According to DFT-r2SCAN, a pair made of a fluorine interstitial defect and substitutional sulfur on the oxygen site in baddeleyite-type hafnium(IV) oxide (-1 charge state, on the oxygen site with 3 hafnium neighbors between 2.04 and 2.14 Å) (remark: such values missed their lab check) has an initial-state O 1s core-level binding-energy shift relative to the perfect crystal (single atom 3.4 Å from the defect center, lower value of the 2 inequivalent sites at that distance) of -0.40 eV, an O 1s BE(defective) − BE(pristine), initial state only, single atom, higher-valued of 2 kinds of site at 3.4 Å from the defect centre of -0.16 eV, an initial-state O 1s core-level binding-energy shift relative to the perfect crystal (single atom 3.8 Å from the defect center, lower value of the 2 inequivalent sites at that distance) of -0.34 eV and an O 1s BE(defective) − BE(pristine), initial state only, single atom, higher-valued of 2 kinds of site at 3.8 Å from the defect centre of -0.21 eV.
At the DFT-r2SCAN level, a pair made of substitutional phosphorus on the silicon site and substitutional magnesium on the silicon site in α-quartz silicon(IV) oxide (space group P3_221, trigonal) (q = -1) (remark: such values missed their lab check) shows an initial-state O 1s core-level shift ΔEB with respect to the perfect crystal for the atom at 0.7 Å from the defect centre of -1.15 eV, an initial-state O 1s core-level shift ΔEB with respect to the perfect crystal for the atom at 2.3 Å from the defect centre of 0.52 eV, an initial-state O 1s core-level shift ΔEB with respect to the perfect crystal for the atom at 2.4 Å from the defect centre of -3.19 eV, an initial-state O 1s core-level shift ΔEB with respect to the perfect crystal for the atom at 2.6 Å from the defect centre of 0.56 eV, an initial-state O 1s core-level shift ΔEB with respect to the perfect crystal for the atom at 2.8 Å from the defect centre of -3.26 eV and an initial-state O 1s core-level shift ΔEB with respect to the perfect crystal for the atom at 2.9 Å from the defect centre of 0.54 eV.